Computed values

Formula; Symmetry; Method; Theoretical band gap [eV]
NaBaYWO6; F-43m; DD-PBE0; 4.32